the aqueous cleavage of the Ti-O bond of TiF3-OSi(OH)3 (a cluster model of a silicate of Ti) by F⁻ (3 further explicit waters, etchant at 1 mol/L, a path on which the metal first binds the new group) was studied in ωB97M-V/C-PCM//B3LYP-D4 (remark: this method missed its lab check; includes the metal's uptake of water; the metal may hold too few waters; forms with a further bridge, which can be much lower, were left out), where its reactant-complex free energy at 25 °C, referenced to the free reactants equals -79.9 kJ/mol, its relative Gibbs free energy of TS1 (Ti-F bond forming and 2 H transfers, 25 °C, separated reactants set to zero) equals -36.4 kJ/mol, its free energy at 25 °C of the intermediate with the bond unbroken and a new non-aqua ligand on the metal centre, relative to the isolated reactants equals -79.3 kJ/mol and its Gibbs free energy change from the separated reactants to the product complex at 25 °C equals -83.0 kJ/mol.
Ge–Ge bond oxidation in GeH2(GeH3)-GeH3 (a germanium cluster model) by H2O2 in aqueous solution (c(etchant) = 1 mol dm⁻³, one-step oxidation, no extra explicit water molecules) was studied in ωB97M-V/SMD//B3LYP-D4 (remark: this method missed its lab check), where its reactant-complex free energy at 25 °C, referenced to the free reactants equals 22.4 kJ/mol and its Gibbs free energy change from the separated reactants to the product complex at 25 °C equals -333.3 kJ/mol.
the aqueous oxidation of the Ge-H bond of Ge(GeH3)(OH)2-H (a cluster model of germanium) by H2O2 (3 further explicit waters, etchant at 1 mol/L, multistep oxidation) was studied in LC-ωPBE-D3(BJ)/SMD//B3LYP-D4 (remark: this method missed its lab check), where its reactant-complex free energy at 25 °C, referenced to the free reactants equals 19.9 kJ/mol, its G_rel of the intermediate (adduct, 25 °C, separated reactants as reference) equals 92.3 kJ/mol, its G(TS2) − G(separated reactants) at 25 °C (TS2: H–O formation, Ge–H and O–O cleavage) equals 168.1 kJ/mol and its Gibbs free energy change from the separated reactants to the product complex at 25 °C equals -360.9 kJ/mol.
Within r2SCAN-D4/SMD//B3LYP-D4, Si–Si bond scission by OH⁻ in water for the silicon model cluster Si(SiH3)(OH)2–SiH3 (no additional explicit H2O molecules, 1 mol/L etchant, associative route) (remark: this method missed its lab check; with so few waters the separated reactants lie too high, so the etchant seems too reactive) is found to have a reactant-complex free energy at 25 °C, referenced to the free reactants of -66.4 kJ/mol, a relative Gibbs energy of TS1 (Si-O formation, 25 °C, separated reactants taken as zero) of -9.3 kJ/mol, a Gibbs free energy of the first intermediate (adduct) relative to the separated reactants at 25 °C of -49.2 kJ/mol, a free energy of the second transition state (Si–Si bond breaking) with respect to the isolated reactants at 25 °C of -47.2 kJ/mol, a ΔG(separated reactants → Int2) at 25 °C, with the bond cleaved and a new substituent on the central atom of -81.9 kJ/mol and a TS3 free energy referenced to the free reactants (H transfer, 25 °C) of -85.0 kJ/mol.
Within r2SCAN-D4/SMD//B3LYP-D4, the aqueous cleavage of the Si-Si bond of Si(OH)-Si at a corner of a ten-atom cage cut from silicon and capped with H, as on a (111) face (a cluster model of silicon) by F⁻ with NH4⁺ (associative reaction path, 1 M etchant as a preformed complex, 3 added explicit waters) (remark: this method missed its lab check) is found to have a reactant-complex free energy at 25 °C, referenced to the free reactants of 12.6 kJ/mol, a relative Gibbs energy of TS1 (Si-F formation, 25 °C, separated reactants taken as zero) of 50.3 kJ/mol, a Gibbs free energy of the first intermediate (adduct) relative to the separated reactants at 25 °C of 36.7 kJ/mol, a ΔG(separated reactants → Int2) at 25 °C, with the bond cleaved and a new substituent on the central atom of 51.3 kJ/mol, a TS3 free energy referenced to the free reactants (H transfer, 25 °C) of 60.5 kJ/mol and a Gibbs free energy change from the separated reactants to the product complex at 25 °C of -41.3 kJ/mol.
the wet-etch step in which H3PO4 in water breaks the Zr-O bond of the ZrO2 cluster model Zr(OH)3-OZr(OH)3 (no extra explicit H2O, [etchant] = 1 M, pathway where the new group coordinates to the metal first) was studied in ωB97M-V/C-PCM//B3LYP-D4 (remark: this method missed its lab check; includes the metal's uptake of water; the metal may hold too few waters; forms with a further bridge, which can be much lower, were left out), where its reactant-complex free energy at 25 °C, referenced to the free reactants equals 0.3 kJ/mol, its free-energy difference at 25 °C (first intermediate, with the bond intact and a non-water entering group attached to the metal, minus separated reactants) equals -11.3 kJ/mol, its ΔG(IM2) relative to isolated reactants (bond unbroken, new metal-bound group other than H₂O, T = 25 °C) equals -55.8 kJ/mol, its TS3 free energy referenced to the free reactants (H transfer, 25 °C) equals -14.0 kJ/mol, its Gibbs free energy at 25 °C of the 3rd intermediate (bond uncleaved, newly coordinated non-aqua ligand on the metal) minus that of the isolated reactants equals -31.3 kJ/mol and its Gibbs energy change from the isolated reactants to the fourth transition state (zirconium–oxygen bond formation) at 25 °C equals -13.2 kJ/mol.
the aqueous cleavage of the Si-Si bond of SiH3-SiH3 (a cluster model of silicon) by water (2 further explicit waters, in pure water, direct path with no adduct) was studied in ωB97M-V/C-PCM//B3LYP-D4 (remark: this method missed its lab check), where its reactant-complex free energy at 25 °C, referenced to the free reactants equals 27.5 kJ/mol, its Gibbs energy of the transition state relative to the separated reactants (Si-O forming, Si-Si breaking and H transfer, 25 °C) equals 155.6 kJ/mol and its Gibbs free energy change from the separated reactants to the product complex at 25 °C equals -57.3 kJ/mol.
Within ωB97M-V/C-PCM//B3LYP-D4, Si-H scission by HF2⁻ (aq., Si(SiH3)(SnH3)(OH)-H cluster for SiGeSn) (extra explicit waters: 3, etchant: 1 M, mechanism: associative) (remark: this method missed its lab check) is found to have a reactant-complex free energy at 25 °C, referenced to the free reactants of 23.4 kJ/mol, a relative Gibbs energy of TS1 (Si-F formation, 25 °C, separated reactants taken as zero) of 58.7 kJ/mol, a G_rel of the intermediate (adduct, 25 °C, separated reactants as reference) of 10.5 kJ/mol, a ΔG‡ of TS2 (Si–H scission with H transfer, 25 °C) measured from the separated reactants of 53.1 kJ/mol and a Gibbs free energy change from the separated reactants to the product complex at 25 °C of -57.5 kJ/mol.
Within ωB97M-V/C-PCM//B3LYP-D4, the aqueous-phase scission of the Si-O linkage by F⁻ in the Si(CH3)(OH)2-OSiH3 cluster representing a low-κ organosilicate dielectric (extra explicit waters: 2, etchant: 1 M, mechanism: associative) (remark: this method missed its lab check) is found to have a reactant-complex free energy at 25 °C, referenced to the free reactants of 2.3 kJ/mol, a relative Gibbs energy of TS1 (Si-F formation, 25 °C, separated reactants taken as zero) of 38.6 kJ/mol, a G_rel of the intermediate (adduct, 25 °C, separated reactants as reference) of 22.6 kJ/mol, a Gibbs free energy of TS2 (Si–O bond cleavage) relative to the separated reactants at 25 °C of 47.8 kJ/mol and a Gibbs free energy change from the separated reactants to the product complex at 25 °C of 13.8 kJ/mol.
Within PBE0-D3(BJ)/SMD//B3LYP-D4, the silicon nitride wet-etch step in which aqueous H3O⁺ breaks the Si-N bond of the model cluster Si(NH2)3-NH2 by acid hydrolysis (extra explicit waters: 2, etchant: 1 M, mechanism: associative) (remark: this method missed its lab check) is found to have a reactant-complex free energy at 25 °C, referenced to the free reactants of -42.2 kJ/mol, a relative Gibbs energy of TS1 (Si-O formation, 25 °C, separated reactants taken as zero) of -21.7 kJ/mol, a Gibbs free energy of the first intermediate (adduct) relative to the separated reactants at 25 °C of -35.3 kJ/mol, a TS2 free energy vs. free reactants (3 H transfers, 25 °C) of -30.4 kJ/mol, a Gibbs energy ΔG of the 2nd intermediate (addition complex) relative to the infinitely separated reactants at 25 °C of -105.9 kJ/mol and a ΔG(TS3, Si–N cleavage) vs. separated reactants at 25 °C of -69.6 kJ/mol.
Within PBE0-D3(BJ)/SMD//B3LYP-D4, Si–C bond cleavage by HF in the low-k organosilicate cluster model Si(OH)3-CH3 in aqueous solution (no additional explicit H2O molecules, 1 mol/L etchant, associative route) (remark: this method missed its lab check) is found to have a reactant-complex free energy at 25 °C, referenced to the free reactants of 0.5 kJ/mol, a first transition-state free energy with respect to infinitely separated reactants (silicon–fluorine bond formation and hydrogen transfer, 25 °C) of 100.6 kJ/mol, a G_rel of the intermediate (adduct, 25 °C, separated reactants as reference) of 59.8 kJ/mol, a ΔG‡(TS2) with respect to the separated reactants for Si–C scission with H transfer at 25 °C of 152.4 kJ/mol and a Gibbs free energy change from the separated reactants to the product complex at 25 °C of -105.4 kJ/mol.
HF2⁻-induced splitting of the Ti–N bond in the oxidized titanium nitride surface model TiF3-NHTi(OH)3 under aqueous conditions (3 additional explicit water molecules, 1 M etchant, pathway in which the metal first binds the incoming group) was studied in PBE0-D3(BJ)/SMD//B3LYP-D4 (remark: this method missed its lab check; includes the metal's uptake of water; the metal may hold too few waters; forms with a further bridge, which can be much lower, were left out), where its reactant-complex free energy at 25 °C, referenced to the free reactants equals -64.7 kJ/mol, its first transition-state free energy with respect to infinitely separated reactants (titanium–fluorine bond formation and hydrogen transfer, 25 °C) equals -27.1 kJ/mol, its free energy at 25 °C of the intermediate with the bond unbroken and a new non-aqua ligand on the metal centre, relative to the isolated reactants equals -94.9 kJ/mol, its Gibbs free energy of TS2 (Ti–N bond cleavage) relative to the separated reactants at 25 °C equals -49.0 kJ/mol and its Gibbs free energy change from the separated reactants to the product complex at 25 °C equals -173.2 kJ/mol.
MoO2(OH)–OMoO2OH + H2O (aqueous Mo–O cleavage, MoO3 cluster model) (in water alone, 1 additional explicit solvent water, hydrolytic cleavage) was studied in PBE0-D3(BJ)/SMD//B3LYP-D4 (remark: this method missed its lab check; includes the metal's uptake of water; the metal may hold too few waters; forms with a further bridge, which can be much lower, were left out), where its reactant-complex free energy at 25 °C, referenced to the free reactants equals 10.4 kJ/mol, its Gibbs energy of the transition state relative to the separated reactants (Mo-O breaks and 2 H transfers, 25 °C) equals 29.8 kJ/mol and its Gibbs free energy change from the separated reactants to the product complex at 25 °C equals 11.6 kJ/mol.
Within LC-ωPBE-D3(BJ)/SMD//B3LYP-D4, OH⁻-induced Si–C bond scission in Si(OH)3–CH3 (low-k OSG cluster model) in aqueous solution (extra explicit waters: 4, etchant: 1 M, mechanism: associative) (remark: this method missed its lab check) is found to have a reactant-complex free energy at 25 °C, referenced to the free reactants of -5.3 kJ/mol, a relative Gibbs energy of TS1 (Si-O formation, 25 °C, separated reactants taken as zero) of 57.4 kJ/mol, a G_rel of the intermediate (adduct, 25 °C, separated reactants as reference) of 40.5 kJ/mol, a ΔG‡(TS2) with respect to the separated reactants for Si–C scission with H transfer at 25 °C of 141.8 kJ/mol and a Gibbs free energy change from the separated reactants to the product complex at 25 °C of -94.3 kJ/mol.
Within r2SCAN-D4/SMD//B3LYP-D4, Ge-O bond scission in GeF3-OSi(OH)3 (Ge silicate cluster model) by aqueous HF in the presence of H3O⁺ (associative reaction path, 1 M etchant as a preformed complex, 3 added explicit waters) (remark: this method missed its lab check) is found to have a reactant-complex free energy at 25 °C, referenced to the free reactants of 17.6 kJ/mol, a Gibbs free energy of the first intermediate (adduct) relative to the separated reactants at 25 °C of -24.8 kJ/mol, a relative free energy of TS2 at 25 °C (Ge-O bond formation, separated reactants taken as zero) of -4.8 kJ/mol, a Gibbs energy ΔG of the 2nd intermediate (addition complex) relative to the infinitely separated reactants at 25 °C of -29.9 kJ/mol, a TS3 free energy referenced to the free reactants (H transfer, 25 °C) of -33.3 kJ/mol and a ΔG(separated reactants → adduct IM3) at 25 °C of -34.6 kJ/mol.
the aqueous-phase oxidation of the silicon–germanium bond in SiH(GeH3)(OH)-GeH3 (a model cluster for SiGe) using H2O2 as the oxidant along with NH3 (stepwise oxidation mechanism, with 3 additional explicit waters, etchant as a preformed complex at 1 M) was studied in r2SCAN-D4/SMD//B3LYP-D4 (remark: this method missed its lab check), where its reactant-complex free energy at 25 °C, referenced to the free reactants equals 9.5 kJ/mol, its first transition-state free energy with respect to infinitely separated reactants (silicon–oxygen bond formation and hydrogen transfer, 25 °C) equals 30.6 kJ/mol, its G_rel of the intermediate (adduct, 25 °C, separated reactants as reference) equals 25.2 kJ/mol, its ΔG(TS2) vs. separated reactants (Ge–O forming, Si–Ge and O–O breaking, H transfer, 25 °C) equals 9.1 kJ/mol and its Gibbs free energy change from the separated reactants to the product complex at 25 °C equals -430.9 kJ/mol.
Within r2SCAN-D4/SMD//B3LYP-D4, Zr–O bond cleavage in Zr(OH)3-OZr(OH)3 (a cluster model of ZrO2) by F⁻ in aqueous solution (1 more explicit water molecule(s), etchant 1 M, mechanism in which the metal first takes up the new group) (remark: this method missed its lab check; includes the metal's uptake of water; the metal may hold too few waters; with so few waters the separated reactants lie too high, so the etchant seems too reactive; forms with a further bridge, which can be much lower, were left out) is found to have a reactant-complex free energy at 25 °C, referenced to the free reactants of -39.7 kJ/mol, a relative Gibbs energy of TS1 (Zr-F formation, 25 °C, separated reactants taken as zero) of -27.2 kJ/mol, a free-energy difference at 25 °C (first intermediate, with the bond intact and a non-water entering group attached to the metal, minus separated reactants) of -93.5 kJ/mol, a Gibbs free energy of the second transition state (H transfer) relative to the separated reactants at 25 °C of -42.9 kJ/mol, a ΔG(IM2) relative to isolated reactants (bond unbroken, new metal-bound group other than H₂O, T = 25 °C) of -86.0 kJ/mol and a ΔG(TS3, Zr–O cleavage) vs. separated reactants at 25 °C of -35.5 kJ/mol.
the aqueous cleavage of the Si-N bond of Si(NHSiH3)2(OH)-NHSiH3 (a cluster model of silicon nitride) by acetic acid (extra explicit waters: 3, etchant: 1 M, mechanism: associative) was studied in PBE0-D3(BJ)/SMD//B3LYP-D4 (remark: this method missed its lab check), where its reactant-complex free energy at 25 °C, referenced to the free reactants equals 17.1 kJ/mol, its relative Gibbs energy of TS1 (Si-O formation, 25 °C, separated reactants taken as zero) equals 56.3 kJ/mol, its G_rel of the intermediate (adduct, 25 °C, separated reactants as reference) equals 24.7 kJ/mol, its Gibbs free energy of TS2 (Si–N bond cleavage) relative to the separated reactants at 25 °C equals 41.8 kJ/mol and its Gibbs free energy change from the separated reactants to the product complex at 25 °C equals 4.5 kJ/mol.
the scission of the Si–O bond in the borosilicate glass model cluster Si(OH)3-OB(OH)2 by aqueous H2PO4⁻ (extra explicit waters: 3, etchant: 1 M, mechanism: associative) was studied in r2SCAN-D4/SMD//B3LYP-D4 (remark: this method missed its lab check), where its reactant-complex free energy at 25 °C, referenced to the free reactants equals -8.8 kJ/mol, its relative Gibbs energy of TS1 (Si-O formation, 25 °C, separated reactants taken as zero) equals 19.7 kJ/mol, its G_rel of the intermediate (adduct, 25 °C, separated reactants as reference) equals 16.4 kJ/mol, its free energy of the second transition state (Si–O bond breaking and hydrogen transfer) with respect to the isolated reactants at 25 °C equals 41.8 kJ/mol and its Gibbs free energy change from the separated reactants to the product complex at 25 °C equals -4.1 kJ/mol.
Within PBE0-D3(BJ)/SMD//B3LYP-D4, the aqueous-phase oxidation of the silicon–germanium bond in SiH2(OH)-GeH3 (a model cluster for SiGe) using H2O2 as the oxidant along with HCl (stepwise oxidation mechanism, with 3 additional explicit waters, etchant as a preformed complex at 1 M) (remark: this method missed its lab check) is found to have a reactant-complex free energy at 25 °C, referenced to the free reactants of 14.5 kJ/mol, a relative Gibbs free energy of TS1 (Si-O bond forming and 2 H transfers, 25 °C, separated reactants set to zero) of 49.4 kJ/mol, a G_rel of the intermediate (adduct, 25 °C, separated reactants as reference) of 40.7 kJ/mol, a Gibbs free energy of TS2 relative to separated reactants (Ge–O formation, Si–Ge cleavage, O–O cleavage and 2 H transfers, 25 °C) of 70.3 kJ/mol and a Gibbs free energy change from the separated reactants to the product complex at 25 °C of -438.0 kJ/mol.
In–O bond cleavage in InF2(H2O)-OIn(OH)2(H2O) (a cluster model of In2O3) by F⁻ in aqueous solution (3 additional explicit water molecules, 1 M etchant, pathway in which the metal first binds the incoming group) was studied in ωB97M-V/C-PCM//B3LYP-D4 (remark: this method missed its lab check; includes the metal's uptake of water; the metal may hold too few waters; forms with a further bridge, which can be much lower, were left out), where its reactant-complex free energy at 25 °C, referenced to the free reactants equals -104.5 kJ/mol and its Gibbs free energy change from the separated reactants to the product complex at 25 °C equals -87.3 kJ/mol.
Within ωB97M-V/SMD//B3LYP-D4, the aqueous cleavage of the Si-Si bond of SiF3-SiH3 (a cluster model of silicon) by F⁻ with NH4⁺ (3 further explicit waters, etchant at 1 mol/L, its parts already together, associative path) (remark: this method missed its lab check) is found to have a reactant-complex free energy at 25 °C, referenced to the free reactants of 26.8 kJ/mol, a Gibbs free energy of the first intermediate (adduct) relative to the separated reactants at 25 °C of -28.0 kJ/mol, a relative free energy of TS2 at 25 °C (Si-O bond formation, separated reactants taken as zero) of -3.5 kJ/mol, a Gibbs energy ΔG of the 2nd intermediate (addition complex) relative to the infinitely separated reactants at 25 °C of -7.8 kJ/mol, a Gibbs energy of the third transition state relative to the separated reactants, Si-Si breaks, 25 °C of 53.6 kJ/mol and an INT3 free energy at 25 °C referenced to infinitely separated reactants (after bond scission, with a new group on the reaction center) of 38.5 kJ/mol.
Within DLPNO-CCSD(T)/CBS//B3LYP-D4 plus ωB97M-V/SMD solvation, scission of the silicon–oxygen bond of Si(OH)3-OC2H5, a cluster model of deposited SiO2, by HF in water (extra explicit waters: 3, etchant: 1 M, mechanism: associative) (remark: this method missed its lab check) is found to have a reactant-complex free energy at 25 °C, referenced to the free reactants of 19.1 kJ/mol, a relative Gibbs energy of TS1 (Si-F formation, 25 °C, separated reactants taken as zero) of 73.8 kJ/mol, a Gibbs free energy of the first intermediate (adduct) relative to the separated reactants at 25 °C of 56.4 kJ/mol, a Gibbs energy ΔG of the 2nd intermediate (addition complex) relative to the infinitely separated reactants at 25 °C of 18.7 kJ/mol, a ΔG(TS3, Si–O cleavage) vs. separated reactants at 25 °C of 22.2 kJ/mol and a Gibbs free energy change from the separated reactants to the product complex at 25 °C of -8.9 kJ/mol.
the aqueous cleavage of the Si-O bond of Si(CF3)(OH)2-OSiH3 (a cluster model of a low-k film or a silane's monolayer) by OH⁻ (3 further explicit waters, etchant at 1 mol/L, associative path) was studied in ωB97M-V/C-PCM//B3LYP-D4 (remark: this method missed its lab check), where its reactant-complex free energy at 25 °C, referenced to the free reactants equals -40.4 kJ/mol, its relative Gibbs free energy of TS1 (Si-O bond forming and 2 H transfers, 25 °C, separated reactants set to zero) equals 0.8 kJ/mol, its G_rel of the intermediate (adduct, 25 °C, separated reactants as reference) equals -51.2 kJ/mol, its Gibbs free energy of TS2 (Si–O bond cleavage) relative to the separated reactants at 25 °C equals -7.9 kJ/mol and its Gibbs free energy change from the separated reactants to the product complex at 25 °C equals -32.7 kJ/mol.
Si–O bond cleavage in SiF3-OSi(OH)3 (a cluster model of SiO2) by F⁻ in aqueous solution (+1 explicit H2O, [etchant] = 1 M, associative route) was studied in LC-ωPBE-D3(BJ)/SMD//B3LYP-D4 (remark: this method missed its lab check; with so few waters the separated reactants lie too high, so the etchant seems too reactive), where its reactant-complex free energy at 25 °C, referenced to the free reactants equals -14.9 kJ/mol, its relative Gibbs energy of TS1 (Si-F formation, 25 °C, separated reactants taken as zero) equals -11.3 kJ/mol, its Gibbs free energy of the first intermediate (adduct) relative to the separated reactants at 25 °C equals -69.3 kJ/mol, its relative free energy of TS2 at 25 °C (Si-O bond formation, separated reactants taken as zero) equals -46.5 kJ/mol, its Gibbs energy ΔG of the 2nd intermediate (addition complex) relative to the infinitely separated reactants at 25 °C equals -57.5 kJ/mol and its G(TS3, Si-O breaking + H transfer) − G(separated reactants) at 25 °C equals -0.6 kJ/mol.
Within ωB97M-V/C-PCM//B3LYP-D4, the aqueous cleavage of the Si-O bond of SiH(SiH3)2-OH (a cluster model of silicon) by acid hydrolysis with H3O⁺ (3 further explicit waters, etchant at 1 mol/L, associative path) (remark: this method missed its lab check; probably too high, as the hydronium must stay beside the bond) is found to have a reactant-complex free energy at 25 °C, referenced to the free reactants of 34.3 kJ/mol, a first transition-state free energy with respect to infinitely separated reactants (silicon–oxygen bond formation and hydrogen transfer, 25 °C) of 50.1 kJ/mol, a G_rel of the intermediate (adduct, 25 °C, separated reactants as reference) of 42.7 kJ/mol, a free energy of the second transition state (Si–O bond breaking and hydrogen transfer) with respect to the isolated reactants at 25 °C of 49.8 kJ/mol and a Gibbs free energy change from the separated reactants to the product complex at 25 °C of 35.5 kJ/mol.
Within PBE0-D3(BJ)/SMD//B3LYP-D4, aqueous acid attack by H3O⁺ on cluster-modeled SiGe (SiH2(OH)-GeH3) with hydrolytic Si-Ge bond rupture (1 M etchant, +3 explicit H2O, direct reaction, no adduct formed) (remark: this method missed its lab check; probably too high, as the hydronium must stay beside the bond) is found to have a reactant-complex free energy at 25 °C, referenced to the free reactants of 24.6 kJ/mol, a ΔG‡(TS1) from separated reactants for Si–O formation, Si–Ge cleavage and H transfer at 25 °C of 130.6 kJ/mol, a relative free energy of the post-cleavage intermediate carrying a new group on its center (25 °C, sum of isolated reactants set to zero) of 111.3 kJ/mol and a Gibbs free energy change from the separated reactants to the product complex at 25 °C of -39.5 kJ/mol.
Within ωB97M-V/C-PCM//B3LYP-D4, the Si–H bond-breaking reaction of silicon with HF in aqueous media (cluster model: SiH(SiH3)2–H) (extra explicit waters: 4, etchant: 1 M, mechanism: associative) (remark: this method missed its lab check) is found to have a reactant-complex free energy at 25 °C, referenced to the free reactants of 38.4 kJ/mol, a G_rel of the intermediate (adduct, 25 °C, separated reactants as reference) of 93.2 kJ/mol, a TS2 free energy referenced to the infinitely separated reactants (Si–H bond rupture and 2-fold H transfer, 25 °C) of 96.3 kJ/mol and a Gibbs free energy change from the separated reactants to the product complex at 25 °C of -27.6 kJ/mol.
Within PBE0-D3(BJ)/SMD//B3LYP-D4, the aqueous cleavage of the Si-H bond of SiH2(SiH3)-H (a cluster model of silicon) by NH2O⁻ (3 further explicit waters, etchant at 1 mol/L, associative path) (remark: this method missed its lab check) is found to have a reactant-complex free energy at 25 °C, referenced to the free reactants of 23.9 kJ/mol, a relative Gibbs energy of TS1 (Si-O formation, 25 °C, separated reactants taken as zero) of 32.5 kJ/mol, a G_rel of the intermediate (adduct, 25 °C, separated reactants as reference) of 10.5 kJ/mol, a ΔG‡ of TS2 (Si–H scission with H transfer, 25 °C) measured from the separated reactants of 65.4 kJ/mol and a Gibbs free energy change from the separated reactants to the product complex at 25 °C of -42.8 kJ/mol.
Within ωB97M-V/C-PCM//B3LYP-D4, the aqueous cleavage of the Ta-O bond of TaO(OH)2-OTaO(OH)2 (a cluster model of Ta2O5) by HF2⁻ (4 further explicit waters, etchant at 1 mol/L, a path on which the metal first binds the new group) (remark: this method missed its lab check; includes the metal's uptake of water; the metal may hold too few waters; forms with a further bridge, which can be much lower, were left out) is found to have a reactant-complex free energy at 25 °C, referenced to the free reactants of -153.2 kJ/mol, a relative Gibbs energy of TS1 (Ta-F formation, 25 °C, separated reactants taken as zero) of -106.5 kJ/mol, a free-energy difference at 25 °C (first intermediate, with the bond intact and a non-water entering group attached to the metal, minus separated reactants) of -192.7 kJ/mol, a ΔG(IM2) relative to isolated reactants (bond unbroken, new metal-bound group other than H₂O, T = 25 °C) of -218.9 kJ/mol, a ΔG(separated reactants → TS3) at 25 °C with 2 H transfers in TS3 of -164.2 kJ/mol and a Gibbs free energy at 25 °C of the 3rd intermediate (bond uncleaved, newly coordinated non-aqua ligand on the metal) minus that of the isolated reactants of -201.6 kJ/mol.
Within LC-ωPBE-D3(BJ)/SMD//B3LYP-D4, the F⁻-mediated oxidation of the Si-H linkage of cluster Si(GeH3)3-H (SiGe model) by H2O2 in H2O (stepwise oxidation mechanism, with 3 additional explicit waters, etchant as a preformed complex at 1 M) (remark: this method missed its lab check) is found to have a reactant-complex free energy at 25 °C, referenced to the free reactants of 20.8 kJ/mol, a relative Gibbs energy of TS1 (Si-F formation, 25 °C, separated reactants taken as zero) of 64.4 kJ/mol, a G_rel of the intermediate (adduct, 25 °C, separated reactants as reference) of 57.5 kJ/mol, a Gibbs free energy of TS2 (H–O formation, Si–H and O–O cleavage, H transfer) relative to the separated reactants at 25 °C of 157.9 kJ/mol and a Gibbs free energy change from the separated reactants to the product complex at 25 °C of -384.4 kJ/mol.
Si–Si bond scission by HF2⁻ in water for the silicon model cluster SiH2(SiH3)–SiH3 (extra explicit waters: 4, etchant: 1 M, mechanism: associative) was studied in DLPNO-CCSD(T)/CBS//B3LYP-D4 plus ωB97M-V/SMD solvation (remark: this method missed its lab check), where its reactant-complex free energy at 25 °C, referenced to the free reactants equals 32.0 kJ/mol, its relative Gibbs free energy of TS1 (Si-F bond forming and 2 H transfers, 25 °C, separated reactants set to zero) equals 79.6 kJ/mol, its G_rel of the intermediate (adduct, 25 °C, separated reactants as reference) equals 72.9 kJ/mol, its G(TS2) − G(separated reactants) for Si–Si breaking with 2 H transfers at 25 °C equals 120.4 kJ/mol and its Gibbs free energy change from the separated reactants to the product complex at 25 °C equals -53.3 kJ/mol.